Simulation summary

According to HSE06 hybrid DFT, a zinc–boron defect pair (Zn(Si)–B(Si)) in diamond cubic silicon (No. 227) (lowest-energy configuration for each charge state) (remark: the spin is unsure) has a lowest principal elastic dipole moment at charge 0 (positive sign: defect expands the lattice) of -7.1 eV, an intermediate principal elastic dipole component, charge 0 (sign convention: positive = expansive) of -5.7 eV and a largest principal value of the elastic dipole tensor in charge state 0 (positive for lattice expansion) of -0.5 eV.
According to r2SCAN meta-GGA, N on C's site next to interstitial O in 4H-SiC (P63mc) (in its lowest form at each charge) (remark: not checked against measurements) has a lowest principal value of the force dipole tensor at defect charge q = -1, Fermi level at the top of the valence band (positive when it dilates the crystal) of 9.3 eV, an intermediate principal value of the elastic dipole tensor (positive = expansive) for charge state -1, Fermi level at the VBM of 10.0 eV and a highest principal component of the elastic dipole tensor, P_max (charge state -1, Fermi level at the valence band maximum, positive for expansion of the host) of 12.2 eV.
According to DD-r²SCAN, a silicon–nitrogen defect pair (Si(Hf)–N(O)) in ferroelectric orthorhombic hafnium oxide (lowest-energy configuration for each charge state) (remark: not checked against measurements) has a lowest principal value of the force dipole tensor at defect charge q = +1, Fermi level at the top of the valence band (positive when it dilates the crystal) of -7.3 eV, an intermediate principal value of the elastic dipole tensor (positive = expansive) for charge state +1, Fermi level at the VBM of 1.5 eV and a highest principal component of the elastic dipole tensor, P_max (charge state +1, Fermi level at the valence band maximum, positive for expansion of the host) of 12.8 eV.
According to DD-r²SCAN, Ti on Ga's site in beta-Ga2O3 (C2/m) (in its lowest form at each charge) (remark: not checked against measurements) has a lowest principal value of the force dipole tensor at defect charge q = +1, Fermi level at the top of the valence band (positive when it dilates the crystal) of 1.0 eV, an intermediate principal value of the elastic dipole tensor (positive = expansive) for charge state +1, Fermi level at the VBM of 1.2 eV and a highest principal component of the elastic dipole tensor, P_max (charge state +1, Fermi level at the valence band maximum, positive for expansion of the host) of 2.8 eV.